Simulation summary

When Zn4P6N12S (space group I-43m) is calculated with r²SCAN (remark: without LO-TO splitting), the highest-frequency Γ mode without LO–TO splitting is 1137 cm^-1.